With DFT (r2SCAN), we obtain for CaAuAs (P63mc) (remark: doubtful: it includes the strain energy of another functional's geometry) an E_form of -0.98 eV atom⁻¹.
With r²SCAN+rVV10, we obtain for Zr4SiN5 (R-3m) (remark: doubtful: it includes the strain energy of another functional's geometry) an E_form of -1.55 eV atom⁻¹.
With DFT (LDA), we obtain for Cu2AgCo (P2/m) an E_form of 0.31 eV atom⁻¹.
Calculations on ScInGe2O7 (C2/m) with DFT (PBEsol) yield an E_form of -2.18 eV atom⁻¹.
With MACE-MPA-0 (machine-learned potential), we obtain for SnPbMg2Se4 (Pmm2) an E_form of -0.82 eV atom⁻¹.
With RPA@r²SCAN, we obtain for Ta2Pt (I4/mmm) an E_form of -0.44 eV atom⁻¹.
With hybrid DFT (HSE06), we obtain for Pb2VMo2Se10 (P-3m1) (remark: doubtful: it includes the strain energy of another functional's geometry) an E_form of -0.19 eV atom⁻¹.
With DFT (r2SCAN), we obtain for WPbS2Se2 (C2/m) (remark: doubtful: it includes the strain energy of another functional's geometry) an E_form of -0.35 eV atom⁻¹.
With PET-OMAD-S (machine-learned potential), we obtain for Ga2AgCuSe4 (Aem2) an E_form of -0.39 eV atom⁻¹.
With rev-vdW-DF2, we obtain for RuS4 (C2/c) an E_form of 0.06 eV atom⁻¹.
Calculations on Al2NiCo2Ti (Amm2) with PET-OMat-S (machine-learned potential) yield an E_form of -0.56 eV atom⁻¹.
Calculations on Y4AsC2Se (P2/m) with DFT (PBEsol) yield an E_form of -0.99 eV atom⁻¹.